Calculated properties

Compound; Case; Functional; Remark; Electronic energy difference (singlet minus triplet) [eV]
gaseous Mo(NtBu)H2; name: (tert-butylimido)dihydridomolybdenum; B2GP-PLYP-D3(BJ)//ωB97X-D3(BJ); the singlet is spin-contaminated, so the true gap is probably about twice this; 0.24
gaseous IrFCl3⁻; triplet, anion of: trichlorofluoroiridium; PBE0-D3(BJ)//ωB97X-D3(BJ); the singlet is spin-contaminated, so the true gap is probably about twice this; 0.29